DFT results

| Crystal | Symmetry | Case | observed | Functional | Remark | Result |
|---|---|---|---|---|---|---|
| Fe7Pd | #166 | - | - | SevenNet-l3i5 (machine-learned potential) | without LO-TO splitting | highest Γ-point phonon frequency 289 cm-1 |
| CsRb3AuBr3 | #38 | - | - | r2SCAN+D4 | - | cell volume per atom 43 Å³/atom |
| BaLiSi | #194 | - | - | PET-OMat-S (machine-learned potential) | doubtful: it relaxed to a cell whose proportions differ from the given one's by over 8% | arithmetic mean of the Voigt and Reuss shear moduli 10.83 GPa; VRH Young's modulus 28.70 GPa; elastic tensor component C11 46.91 GPa; elastic tensor component C12 19.08 GPa; elastic tensor component C13 23.18 GPa; elastic tensor component C33 27.98 GPa |
| CdZnS2 | #26 | - | - | PBEsol | - | lowest optical phonon frequency at Γ (imaginary shown as negative) 45.09 cm-1; average κ_L at 300 K 12.13 W/mK; κ_l,avg (300 K, no isotope scattering) 12.88 W/mK |
| Al4N3Sb | #6 | - | - | PBEsol | - | lowest optical phonon frequency at Γ (imaginary shown as negative) 89.76 cm-1 |
| RbAu3Si | R3m | +1% biaxial strain in the (11-20) plane | - | PET-OMat-S (machine-learned potential) | - | cell volume per atom 24 Å³/atom |
| Ti3Ir2AuGa2Al | #38 | - | - | PBEsol | - | DOS near E_F (about ±0.2 eV) 0.455 states/eV per atom; arithmetic mean of the Voigt and Reuss shear moduli 86.95 GPa; VRH Young's modulus 225.1 GPa; ν (Hill average) 0.294; aggregate compressional wave velocity V_P 5.249 km/s; shear sound speed (polycrystalline) 2.833 km/s |
| L12 Au3Cu | - | uniaxially strained by -1.5% along [111] | unstrained Au3Cu (cP4, Pm-3m): a = 3.985 Å | r²SCAN | - | a-axis lattice constant 4.008 angstrom; calculated density 16.89 g/cm^3; mean nearest-neighbor separation 2.814 angstrom; shortest Au–neighbor distance in the first coordination shell 2.814 angstrom; longest Au bond length in the first coordination shell 2.854 angstrom; average lateral strain 0.622 % |
| W3Te4S2 | #1 | - | - | optB88-vdW | doubtful | conduction-band effective mass 0.76 m_e |
| Al6P5As | P3m1 | at 1 GPa | - | r²SCAN | - | cell volume per atom 21 Å³/atom |
| ScSb3Se3Te3 | #6 | - | - | r2SCAN+rVV10 | - | hole eff. mass (directional harmonic avg.) 0.267 m_e |
| niobium indium carbide (Nb2InC) | #160 | - | - | r²SCAN | - | lowest optical phonon frequency at Γ (imaginary shown as negative) 86.20 cm-1 |
| CsKPdO2 | C2/m | on the lattice of KRbPdO2 | - | M08-HX | - | calculated energy gap 6.5 eV |
| RuWO4 | #109 | - | - | HSE06 | - | calculated energy gap 1.0 eV |
| Tl2SiCl6 | #225 | - | - | WC | - | cell volume per atom 24 Å³/atom |
| RbK3N4F2 | #8 | - | - | rMS-RPBEl | - | DOS near E_F (about ±0.2 eV) 0.482 states/eV per atom |